Relaxed structures from a DFT study of interstitial Mn at the perfect 60° dislocation in Si (Fd-3m)

They can include metastable forms and reference structures, such as a clean host or a free molecule. Learned potentials proposed many of the starting structures, and made any amorphous part.

The defect in the dipole's cell (MnSi576, charge +1, net moment 4 μB), relaxed in r2SCAN:
577
Lattice="18.2425 -18.9558 -1.0481 21.6862 18.9558 0.6063 0 0 15.3992" pbc="T T T"
Si 23.804 -0.401 -0.184
Si 25.944 0.454 -0.184
Si 17.615 -2.761 -0.063
Mn 29.966 -1.255 -0.11
Si 19.832 -16.201 0.009
Si 22.115 -15.403 0.021
Si 20.04 -6.721 0.048
Si 22.249 -5.925 0.046
Si 15.468 -3.598 0.006
Si 22.073 -3.56 -0.038
Si 24.273 -2.74 -0.022
Si 15.531 -15.401 0.064
Si 15.655 -13.059 0.135
Si 22.274 -13.035 0.07
Si 24.546 -12.273 0.11
Si 17.857 -12.238 0.087
Si 17.892 -9.883 0.106
Si 24.584 -9.881 0.106
Si 20.101 -9.082 0.08
Si 13.496 -6.835 0.144
Si 26.814 -6.659 0.115
Si 15.636 -5.951 0.086
Si 28.806 -3.376 0.079
Si 11.298 -3.181 0.141
Si 13.538 -9.154 0.174
Si 26.837 -9.081 0.164
Si 29.067 -5.787 0.17
Si 11.339 -9.883 0.342
Si 10.893 -0.932 0.33
Si 31.917 -2.558 0.41
Si 9.128 -6.144 0.481
Si 38.815 -0.425 0.513
Si 32.427 -0.243 0.483
Si 34.656 0.478 0.511
Si 6.914 -6.787 0.603
Si 9.144 -3.858 0.587
Si 35.007 2.794 0.734
Si 4.998 -2.747 0.755
Si 30.803 3.841 0.907
Si 33.026 6.765 0.881
Si 5.443 -0.411 0.968
Si 7.715 0.311 1.037
Si 1.162 0.412 0.973
Si 30.808 6.129 1.004
Si 8.404 2.622 1.132
Si 28.598 9.862 1.14
Si 29.054 0.87 1.207
Si 28.653 3.143 1.319
Si 10.843 3.294 1.341
Si 10.842 5.748 1.295
Si 26.439 6.806 1.331
Si 13.088 9.067 1.313
Si 26.401 9.127 1.304
Si 24.308 13.064 1.348
Si 17.675 5.914 1.432
Si 24.292 5.937 1.394
Si 13.094 6.64 1.359
Si 19.886 6.71 1.431
Si 19.838 9.073 1.401
Si 15.346 9.864 1.375
Si 22.049 9.876 1.376
Si 22.102 12.235 1.395
Si 15.402 12.259 1.375
Si 17.677 13.02 1.414
Si 24.468 15.416 1.418
Si 15.618 2.728 1.494
Si 22.3 2.748 1.54
Si 17.826 3.549 1.514
Si 24.45 3.585 1.476
Si 17.859 15.387 1.468
Si 20.141 16.188 1.477
Si 13.971 -0.456 1.674
Si 20.525 -0.412 1.725
Si 16.108 0.39 1.662
Si 22.701 0.407 1.734
Si 27.142 -0.304 1.77
Si 18.773 -15.397 1.948
Si 18.738 -3.568 1.879
Si 14.37 -2.807 1.926
Si 20.918 -2.76 1.869
Si 16.54 -16.232 1.974
Si 18.934 -13.037 2.003
Si 21.171 -12.238 1.997
Si 21.214 -9.871 2.006
Si 16.794 -9.097 2.037
Si 23.451 -9.084 2.022
Si 16.731 -6.744 2.012
Si 23.403 -6.705 1.984
Si 18.914 -5.928 1.966
Si 25.635 -5.889 2.023
Si 12.361 -3.91 2.045
Si 25.462 -3.508 1.957
Si 27.68 -2.632 2.013
Si 14.583 -12.259 2.069
Si 14.611 -9.923 2.096
Si 27.972 -9.915 2.108
Si 30.227 -6.602 2.133
Si 12.433 -6.192 2.122
Si 32.529 -5.882 2.248
Si 10.236 -9.166 2.305
Si 31.231 0.71 2.284
Si 10.229 -6.865 2.366
Si 32.744 -3.503 2.371
Si 35.059 -2.762 2.378
Si 8.126 -2.952 2.546
Si 35.541 -0.424 2.454
Si 37.804 0.386 2.463
Si 5.867 -5.967 2.551
Si 5.942 -3.64 2.648
Si 33.975 3.622 2.679
Si 10.847 -0.899 2.775
Si 31.767 2.949 2.774
Si 34.061 5.951 2.779
Si 2.203 -0.4 2.899
Si 4.489 0.405 2.937
Si 8.57 -0.67 2.958
Si 4.96 2.743 2.994
Si 29.715 6.824 2.979
Si 29.697 9.128 3.036
Si 7.305 3.467 3.059
Si 7.422 5.859 3.092
Si 27.555 6.028 3.231
Si 9.71 6.604 3.196
Si 11.961 9.913 3.216
Si 25.312 9.928 3.223
Si 12.148 2.627 3.321
Si 14.285 5.882 3.304
Si 16.52 6.694 3.345
Si 23.188 6.727 3.319
Si 16.484 9.074 3.31
Si 23.138 9.081 3.294
Si 18.723 9.859 3.326
Si 18.782 12.227 3.338
Si 25.349 12.255 3.258
Si 21.022 13.028 3.332
Si 25.548 2.794 3.417
Si 14.393 3.498 3.383
Si 21.169 3.56 3.446
Si 27.647 3.695 3.359
Si 21.004 5.917 3.362
Si 21.207 15.387 3.393
Si 23.448 16.218 3.372
Si 12.686 0.308 3.502
Si 18.986 2.75 3.461
Si 17.213 -0.422 3.629
Si 19.376 0.403 3.622
Si 23.902 -0.393 3.684
Si 26.068 0.487 3.701
Si 22.072 -3.558 3.821
Si 17.623 -2.765 3.795
Si 19.835 -16.196 3.863
Si 15.48 -15.428 3.904
Si 22.114 -15.393 3.872
Si 22.276 -13.027 3.92
Si 17.845 -12.25 3.936
Si 20.097 -9.086 3.929
Si 20.04 -6.722 3.896
Si 15.636 -5.955 3.942
Si 22.25 -5.924 3.897
Si 15.479 -3.601 3.852
Si 11.22 -3 3.854
Si 24.276 -2.741 3.851
Si 15.635 -13.075 3.974
Si 24.548 -12.265 3.958
Si 17.886 -9.891 3.955
Si 24.59 -9.872 3.955
Si 26.845 -9.073 4.014
Si 13.51 -6.872 4.049
Si 26.83 -6.649 3.967
Si 29.082 -5.761 4.029
Si 29.068 -3.316 3.962
Si 13.543 -9.182 4.054
Si 11.338 -9.903 4.199
Si 31.511 -2.637 4.203
Si 32.093 -0.311 4.228
Si 9.137 -6.099 4.318
Si 34.431 0.416 4.334
Si 6.924 -6.76 4.444
Si 9.136 -3.8 4.41
Si 38.831 -0.429 4.375
Si 5.023 -2.75 4.622
Si 34.938 2.739 4.57
Si 33.018 6.746 4.74
Si 1.154 0.419 4.821
Si 30.805 3.786 4.78
Si 5.544 -0.424 4.859
Si 30.805 6.085 4.865
Si 7.886 0.29 4.975
Si 8.437 2.627 4.993
Si 28.601 9.887 4.984
Si 10.848 5.753 5.149
Si 26.428 6.843 5.123
Si 26.398 9.156 5.122
Si 10.858 3.302 5.199
Si 24.295 5.941 5.238
Si 13.097 6.643 5.208
Si 13.088 9.07 5.163
Si 15.347 9.861 5.228
Si 22.05 9.876 5.227
Si 22.103 12.236 5.248
Si 15.4 12.253 5.23
Si 24.314 13.059 5.209
Si 15.607 2.729 5.341
Si 28.721 2.971 5.317
Si 24.442 3.588 5.33
Si 17.671 5.911 5.284
Si 19.885 6.708 5.284
Si 19.838 9.072 5.253
Si 17.677 13.016 5.267
Si 17.884 15.38 5.339
Si 24.483 15.414 5.283
Si 20.154 16.185 5.337
Si 22.294 2.754 5.384
Si 17.821 3.544 5.364
Si 13.837 -0.5 5.496
Si 16.002 0.38 5.496
Si 20.537 -0.413 5.557
Si 22.7 0.412 5.552
Si 18.741 -3.572 5.735
Si 20.919 -2.761 5.723
Si 27.241 -0.323 5.682
Si 16.517 -16.232 5.814
Si 18.759 -15.401 5.795
Si 21.168 -12.24 5.848
Si 23.408 -6.705 5.834
Si 18.922 -5.93 5.818
Si 12.287 -3.74 5.808
Si 25.526 -3.509 5.79
Si 14.37 -2.809 5.762
Si 27.779 -2.641 5.847
Si 18.928 -13.041 5.852
Si 14.597 -12.275 5.924
Si 21.214 -9.872 5.856
Si 16.799 -9.096 5.887
Si 23.452 -9.085 5.872
Si 16.74 -6.742 5.862
Si 12.385 -6.064 5.938
Si 25.642 -5.89 5.872
Si 14.628 -9.95 5.956
Si 27.973 -9.912 5.959
Si 30.228 -6.609 5.983
Si 10.239 -9.145 6.146
Si 32.519 -5.869 6.093
Si 32.645 -3.48 6.137
Si 10.22 -6.843 6.206
Si 34.999 -2.755 6.194
Si 31.376 0.654 6.232
Si 35.48 -0.42 6.255
Si 37.767 0.386 6.29
Si 5.886 -5.963 6.407
Si 8.191 -2.952 6.419
Si 29.095 0.873 6.402
Si 5.99 -3.632 6.511
Si 34.006 3.625 6.539
Si 31.821 2.935 6.639
Si 34.077 5.951 6.632
Si 2.184 -0.396 6.732
Si 4.45 0.417 6.748
Si 4.96 2.748 6.837
Si 29.708 6.847 6.816
Si 8.774 -0.727 6.914
Si 7.305 3.482 6.9
Si 7.421 5.869 6.938
Si 29.702 9.147 6.877
Si 9.709 6.609 7.045
Si 27.572 3.886 7.122
Si 27.504 6.168 7.053
Si 23.144 9.082 7.144
Si 11.962 9.912 7.069
Si 25.33 9.902 7.081
Si 25.368 12.24 7.112
Si 12.151 2.596 7.18
Si 14.39 3.488 7.236
Si 14.281 5.875 7.157
Si 21.012 5.916 7.212
Si 16.515 6.69 7.196
Si 23.197 6.73 7.167
Si 16.481 9.069 7.162
Si 18.72 9.856 7.177
Si 18.776 12.223 7.19
Si 21.017 13.023 7.183
Si 21.205 15.382 7.249
Si 23.437 16.221 7.219
Si 18.988 2.75 7.31
Si 25.557 2.792 7.252
Si 21.172 3.557 7.297
Si 17.209 -0.417 7.443
Si 12.75 0.282 7.425
Si 23.813 -0.402 7.515
Si 19.383 0.403 7.451
Si 25.952 0.443 7.507
Si 17.606 -2.76 7.635
Si 19.83 -16.201 7.709
Si 22.115 -15.401 7.721
Si 20.041 -6.723 7.748
Si 22.251 -5.925 7.745
Si 15.462 -3.597 7.705
Si 22.092 -3.561 7.661
Si 24.301 -2.739 7.678
Si 15.49 -15.431 7.765
Si 15.64 -13.081 7.834
Si 22.276 -13.033 7.77
Si 24.549 -12.269 7.81
Si 17.845 -12.25 7.787
Si 17.888 -9.891 7.805
Si 24.592 -9.874 7.806
Si 20.098 -9.086 7.78
Si 13.495 -6.834 7.843
Si 26.837 -6.646 7.818
Si 15.635 -5.95 7.785
Si 29.089 -3.303 7.835
Si 11.298 -3.18 7.841
Si 13.539 -9.151 7.873
Si 26.848 -9.072 7.865
Si 29.091 -5.755 7.883
Si 11.34 -9.881 8.042
Si 10.894 -0.932 8.03
Si 31.538 -2.633 8.06
Si 9.128 -6.143 8.181
Si 38.808 -0.426 8.214
Si 32.238 -0.328 8.151
Si 34.513 0.399 8.217
Si 6.915 -6.788 8.304
Si 9.144 -3.857 8.287
Si 34.958 2.733 8.428
Si 5.005 -2.749 8.454
Si 30.797 3.842 8.595
Si 33.026 6.77 8.579
Si 5.447 -0.413 8.667
Si 7.718 0.311 8.736
Si 1.158 0.412 8.674
Si 30.813 6.127 8.7
Si 29.044 0.907 8.849
Si 8.406 2.621 8.832
Si 28.599 9.862 8.841
Si 28.643 3.156 9.023
Si 10.843 3.294 9.041
Si 10.842 5.748 8.995
Si 26.437 6.813 9.03
Si 13.087 9.066 9.013
Si 26.4 9.132 9.005
Si 24.31 13.061 9.047
Si 17.675 5.915 9.132
Si 24.293 5.937 9.092
Si 13.094 6.64 9.059
Si 19.887 6.709 9.13
Si 19.839 9.071 9.1
Si 15.343 9.865 9.076
Si 22.051 9.874 9.075
Si 22.103 12.232 9.095
Si 15.392 12.261 9.076
Si 17.668 13.021 9.115
Si 24.477 15.412 9.117
Si 15.617 2.729 9.194
Si 22.3 2.75 9.237
Si 17.825 3.55 9.214
Si 24.45 3.586 9.167
Si 17.839 15.389 9.168
Si 20.129 16.188 9.178
Si 13.97 -0.455 9.374
Si 20.523 -0.411 9.421
Si 16.107 0.391 9.361
Si 22.698 0.409 9.426
Si 27.177 -0.294 9.453
Si 18.765 -15.398 9.645
Si 18.733 -3.57 9.571
Si 25.526 -3.498 9.635
Si 14.368 -2.806 9.626
Si 20.91 -2.76 9.553
Si 16.529 -16.237 9.668
Si 18.932 -13.038 9.701
Si 21.17 -12.238 9.695
Si 21.216 -9.87 9.704
Si 16.792 -9.099 9.735
Si 23.454 -9.08 9.72
Si 16.73 -6.746 9.71
Si 23.411 -6.701 9.681
Si 18.912 -5.929 9.663
Si 25.644 -5.882 9.717
Si 12.36 -3.909 9.746
Si 27.771 -2.608 9.694
Si 14.578 -12.262 9.766
Si 14.61 -9.926 9.794
Si 27.973 -9.918 9.809
Si 30.226 -6.614 9.833
Si 12.433 -6.192 9.822
Si 32.518 -5.877 9.95
Si 10.236 -9.164 10.004
Si 32.639 -3.491 9.996
Si 31.17 0.71 9.968
Si 10.228 -6.864 10.066
Si 34.996 -2.76 10.054
Si 35.512 -0.431 10.136
Si 8.129 -2.952 10.247
Si 37.783 0.382 10.156
Si 5.868 -5.967 10.251
Si 5.945 -3.64 10.349
Si 33.965 3.616 10.368
Si 10.848 -0.9 10.476
Si 31.763 2.93 10.454
Si 34.059 5.945 10.473
Si 2.207 -0.401 10.594
Si 4.492 0.405 10.634
Si 8.571 -0.67 10.658
Si 4.962 2.743 10.692
Si 29.718 6.82 10.676
Si 29.699 9.125 10.738
Si 7.306 3.466 10.758
Si 7.422 5.858 10.791
Si 27.55 6.048 10.937
Si 9.71 6.602 10.896
Si 11.961 9.907 10.92
Si 25.311 9.929 10.925
Si 12.148 2.627 11.021
Si 27.635 3.72 11.045
Si 14.285 5.881 11.005
Si 16.519 6.695 11.045
Si 23.188 6.727 11.016
Si 16.483 9.075 11.009
Si 23.138 9.08 10.994
Si 18.723 9.859 11.025
Si 18.78 12.226 11.034
Si 25.349 12.255 10.959
Si 21.022 13.026 11.029
Si 25.544 2.801 11.111
Si 14.394 3.498 11.083
Si 21.168 3.559 11.144
Si 21.004 5.917 11.062
Si 21.213 15.385 11.082
Si 23.453 16.217 11.066
Si 12.687 0.308 11.203
Si 18.986 2.75 11.16
Si 17.213 -0.422 11.328
Si 19.375 0.403 11.32
Si 23.899 -0.388 11.373
Si 26.064 0.495 11.366
Si 15.479 -3.602 11.55
Si 22.062 -3.559 11.494
Si 17.623 -2.766 11.491
Si 24.26 -2.74 11.5
Si 19.836 -16.196 11.556
Si 15.477 -15.429 11.601
Si 22.115 -15.393 11.568
Si 22.276 -13.028 11.617
Si 17.843 -12.252 11.634
Si 20.096 -9.087 11.627
Si 20.037 -6.723 11.593
Si 15.635 -5.957 11.64
Si 22.247 -5.925 11.589
Si 11.221 -3 11.556
Si 15.633 -13.076 11.671
Si 24.548 -12.265 11.656
Si 17.885 -9.892 11.653
Si 24.589 -9.873 11.654
Si 26.845 -9.074 11.713
Si 13.508 -6.875 11.748
Si 26.828 -6.649 11.665
Si 29.079 -5.76 11.727
Si 29.052 -3.312 11.686
Si 13.542 -9.185 11.752
Si 11.335 -9.906 11.896
Si 31.504 -2.635 11.913
Si 32.074 -0.304 11.907
Si 9.137 -6.098 12.019
Si 34.423 0.416 12.026
Si 6.925 -6.76 12.145
Si 9.137 -3.799 12.112
Si 38.834 -0.431 12.057
Si 5.023 -2.749 12.321
Si 34.934 2.739 12.259
Si 33.016 6.74 12.435
Si 1.156 0.419 12.512
Si 30.82 3.771 12.466
Si 5.545 -0.424 12.558
Si 30.803 6.075 12.565
Si 7.887 0.29 12.675
Si 8.437 2.627 12.693
Si 28.601 9.886 12.684
Si 10.848 5.752 12.849
Si 26.425 6.849 12.829
Si 26.397 9.161 12.828
Si 10.858 3.302 12.899
Si 24.293 5.944 12.938
Si 13.098 6.641 12.91
Si 13.089 9.067 12.864
Si 15.346 9.864 12.927
Si 22.05 9.876 12.926
Si 22.103 12.236 12.946
Si 15.398 12.258 12.926
Si 24.314 13.06 12.909
Si 15.607 2.728 13.041
Si 28.724 2.997 12.997
Si 24.438 3.591 13.025
Si 17.671 5.911 12.983
Si 19.885 6.707 12.983
Si 19.838 9.072 12.952
Si 17.677 13.016 12.962
Si 17.879 15.38 12.997
Si 24.483 15.415 12.98
Si 20.152 16.184 13.015
Si 22.291 2.755 13.083
Si 17.822 3.543 13.064
Si 13.839 -0.502 13.196
Si 16.004 0.379 13.196
Si 22.7 0.413 13.247
Si 20.537 -0.413 13.255
Si 18.743 -3.572 13.43
Si 20.922 -2.761 13.411
Si 27.196 -0.317 13.369
Si 16.527 -16.228 13.506
Si 18.767 -15.4 13.491
Si 18.93 -13.04 13.55
Si 21.168 -12.242 13.546
Si 23.396 -6.712 13.53
Si 18.921 -5.93 13.515
Si 12.289 -3.741 13.508
Si 25.426 -3.522 13.45
Si 14.373 -2.811 13.463
Si 27.635 -2.66 13.495
Si 14.596 -12.277 13.622
Si 21.21 -9.875 13.554
Si 16.798 -9.097 13.586
Si 23.447 -9.09 13.569
Si 16.739 -6.742 13.561
Si 12.385 -6.066 13.638
Si 25.625 -5.898 13.563
Si 14.626 -9.951 13.654
Si 27.973 -9.911 13.658
Si 30.231 -6.603 13.674
Si 10.239 -9.148 13.845
Si 32.528 -5.865 13.797
Si 32.727 -3.475 13.798
Si 10.22 -6.845 13.905
Si 35.054 -2.755 13.874
Si 35.512 -0.414 13.93
Si 31.403 0.65 13.937
Si 37.791 0.389 13.978
Si 5.885 -5.961 14.107
Si 8.189 -2.951 14.12
Si 29.069 0.88 14.089
Si 5.987 -3.631 14.212
Si 34.011 3.621 14.235
Si 34.071 5.95 14.33
Si 2.182 -0.395 14.427
Si 4.449 0.417 14.445
Si 31.815 2.945 14.35
Si 4.959 2.749 14.535
Si 29.709 6.842 14.515
Si 8.773 -0.727 14.615
Si 7.304 3.482 14.599
Si 7.42 5.869 14.636
Si 29.701 9.144 14.576
Si 9.709 6.61 14.744
Si 27.571 3.869 14.822
Si 27.507 6.159 14.753
Si 23.143 9.083 14.845
Si 11.964 9.914 14.768
Si 25.328 9.905 14.785
Si 25.366 12.243 14.814
Si 12.151 2.596 14.88
Si 14.39 3.487 14.936
Si 14.281 5.873 14.857
Si 21.011 5.916 14.913
Si 16.516 6.689 14.895
Si 23.196 6.73 14.868
Si 16.482 9.07 14.859
Si 18.72 9.857 14.876
Si 18.778 12.224 14.886
Si 21.017 13.024 14.88
Si 21.198 15.384 14.937
Si 23.432 16.223 14.913
Si 18.989 2.749 15.01
Si 25.544 2.797 14.952
Si 21.173 3.556 14.999
Si 17.211 -0.418 15.144
Si 12.75 0.281 15.125
Si 19.386 0.401 15.151
